First-principles data

When a Se atom occupying a Cu lattice site in copper molybdate-III (P1̄, #2) (on 1 of 4 sublattice sites) is calculated with r²SCAN+rVV10 (remark: not the ground state), the net spin magnetisation per cell is 1 Bohr magnetons and the largest atomic spin magnetic moment is 0.500 Bohr magnetons.
When iron cobalt palladium boride (FeCo₂PdB₄) (P1̄, #2) is calculated with DFT (PBEsol), the average distance d_avg from Fe to the 7 nearest atoms is 2.135 Å.
We ran HSE06 hybrid DFT on the (110) surface of barium bismuth sulfide (Ba₂Bi₂S₅) (C2/m, #12) (9.7 Å thick layer) and found that its surface formation energy is 0.32 J/m².
We ran HSE06 hybrid DFT on a neutral O-site vacancy in lanthanum oxide (La₂O) (P4/mmm, #123) (supercell of 24 atoms) and found that its density of electronic states g(E) within roughly 0.4 eV on either side of the Fermi level is 0.827 states/eV per atom.
We ran DFT (PBEsol) on barium copper manganese selenide (BaCuMnSe₃) (Cmcm, #63) and found that its min. optical phonon freq. at Γ (imag. as negative) is 24.85 cm⁻¹.
We ran r2SCAN meta-GGA on neutral Li at an interstitial site in cadmium zinc tin oxide (CdZn₃Sn₂O₈) (R3̄m, #166) (28-atom simulation cell, with respect to the elemental phases) and found that its energy of formation is -0.42 eV.
We ran SCAN on the (010) surface of brookite (titanium dioxide) (4.6 Å thick layer) and found that its electron affinity χ is 4.69 eV. In the lab, TiO2 (rutile, P42/mnm) shows an electron affinity of 3.9 eV (approximate).
We ran DFT (PBEsol) on Ti₃Mo₃Ge₂Si (P31m, #157) and found that its density of electronic states g(E) within roughly 0.4 eV on either side of the Fermi level is 0.787 states/eV per atom.